According to DFT (r2SCAN), an O atom (bonded to 1 In and 2 Ga; 3.23 Å from the defect) at an O vacancy (charge +2; the missing O was bonded to 3 In; nearest metals In at 2.4 Å, In at 2.6 Å, In at 2.8 Å, In at 2.8 Å and Ga at 2.9 Å) in In-Ga-O in the amorphous phase (In:Ga at. ratio 3:1) (remark: such values missed their lab check; a learned potential made the glass) has a nuclear quadrupole coupling constant C_Q of ¹⁷O of 6.10 MHz and a quadrupole asymmetry parameter η of 0.18.

According to HSE06 on r²SCAN geometries, an In atom (bonded to 6 O at 2.16 to 2.33 Å) in In-Zn-O in the amorphous phase (In:Zn at. ratio 2:1) (melt-quench model no. 8, without defects) (remark: such values missed their lab check, which had only other elements; a learned potential made the glass) has a ¹¹⁵In C_Q of 202 MHz.

At the ωB97M-V//ωB97X-D3(BJ) level, gaseous Cr(CO)5(PH3) (name: pentacarbonyl(phosphine)chromium) shows a proportion of Cr 3d character in the vertically ionised molecular orbital of 69 %, a proportion of O 2p character in the vertically ionised molecular orbital of 16 %, a proportion of C 2p character in the vertically ionised molecular orbital of 10 % and a √⟨r²⟩ of the orbital emptied upon vertical ionization of 1.7 Å.

At the hybrid DFT (HSE06) level, a B interstitial defect (B_i) in monoclinic yttrium aluminum nitride (YAl3N4) (Cm) (chemically ordered alloy) (remark: a lower state may be missing; a charge may not be stable; the host's gap may be too narrow; this method missed its lab check) shows a charge-state transition level (2+/+) referenced to the VBM of 2.62 eV and a charge-state transition level (2+/+) under the CBM of 1.11 eV.